HSE06 hybrid DFT run on alpha-Ga2O3 (R-3c), Fe on Ga's site, charge +2, 3 unpaired electrons finished: nearest-neighbor Fe–O distance (3 O atoms) = 1.81 angstrom, stretching force constant between iron and each of its 3 nearest oxygen atoms = 9.3 eV/Å², d(Fe–O) for the 4th–6th nearest O atoms = 1.94 angstrom, k_stretch(Fe–O) for the 4th–6th nearest O = 4.4 eV/Å²
r2SCAN meta-GGA run on monoclinic HfO2 (P21/c), Fe on Hf's site, charge -2, 4 unpaired electrons finished: nearest-neighbor Fe–O distance = 2.02 angstrom, k_stretch(Fe–O) for the nearest O = 3.5 eV/Å², separation of iron from its 2nd nearest neighbouring oxygen atom = 2.06 angstrom, k_stretch(Fe–O) for the 2nd closest O atom to Fe = 2.7 eV/Å², separation between iron and its 3rd closest neighbouring oxygen atom = 2.21 angstrom, Fe–O bond-stretching force constant k (3rd closest O atom) = 0.9 eV/Å²